First-principles data

compound & space group & method & remark & formation energy [eV per atom] & experiment \\
\hline
SnGe3C2 & P3m1 & PET-OMAD-S (machine-learned potential) & - & 0.6 & - \\
Pd2Ni3Sn2 & R-3m & GGA-PBEsol & - & -0.3 & - \\
CuScTe2 & R3m & TPSS & doubtful: it includes the strain energy of another functional's geometry & -0.5 & - \\
Mg$_3$Nb$_2$O$_8$ & C2/m & GGA-PBEsol & - & -2.7 & - \\
Ca$_4$N$_2$BrI & R$\bar{3}$m & PET-MAD-S 1.6 (machine-learned potential) & - & -1.6 & - \\
monoclinic zirconium(IV) oxide & P2$_1$/c & BEEF-vdW & - & -3.5 & formation enthalpy = -1080 kJ/mol, or -3.73 eV/atom (monoclinic, 298 K) \\
La3ZrO & Pm-3m & r²SCAN & - & -1.1 & - \\
Ti4GaSn & P-6m2 & optB88-vdW & - & -0.3 & - \\
Zr$_2$V$_3$Ir & R$\bar{3}$m & optB88-vdW & - & -0.5 & - \\
In$_7$Al & Fm$\bar{3}$m & LAK & - & 0.1 & - \\
MgCdZnO$_3$ & Cm & HSE06 & - & -1.7 & - \\
SrMgZn$_5$ & I$\bar{4}$m2 & HSE06 & doubtful: it includes the strain energy of another functional's geometry & -0.1 & - \\
Cs$_2$ZnSnTe$_4$ & I$\bar{4}$2m & PET-OMat-S (machine-learned potential) & - & -0.7 & - \\
CuAg & Fd$\bar{3}$m & PBEsol+SOC & doubtful: it includes the strain energy of another functional's geometry & 0.1 & - \\
CsAgHgSe2 & I-4m2 & GGA-PBEsol & - & -0.5 & - \\
Be$_2$CdZnSe$_2$S$_2$ & C2 & PET-MAD-S 1.6 (machine-learned potential) & - & -0.9 & - \\